Computed values

Formula  Symmetry  Theory  Result
tetragonal SrAg6In2  P4/mmm  r2SCAN meta-GGA  strontium 4d density of states at the Fermi energy per eV per strontium atom 0.49; silver 4d density of states at the Fermi energy per eV per silver atom 0.045; indium 5s density of states at the Fermi energy per eV per indium atom 0.054; indium 5p density of states at the Fermi energy per eV per indium atom 0.70
rhombohedral RbCo2SnCl8  R-3  r2SCAN+U+rVV10  electron DOS effective mass 1.1 mₑ; effective density of states in the conduction band at 300 K 2.7e+19 cm^-3; ΔE to next CB (same spin) 3.59 eV; separation between Ec↑ and Ec↓ 1.75 eV; hole effective mass mp* 7.8 mₑ; mh* (DOS) 7.8 mₑ
tetragonal VNi12In3  P4/mmm  r2SCAN meta-GGA  unscreened plasma frequency 2.47 eV; root mean square (RMS) electron velocity on the Fermi surface 2.21 ×10⁵ m/s; ρλ 21.9 ×10⁻¹⁶ Ω m²; smallest intraband plasma frequency 1.88 eV; maximum Drude plasma frequency 2.71 eV; ρ0λ along the best axis 18.5 ×10⁻¹⁶ Ω m²
Li2Cu3SbO8  R-3  r2SCAN meta-GGA  energy separation between the two highest valence bands 0.01 eV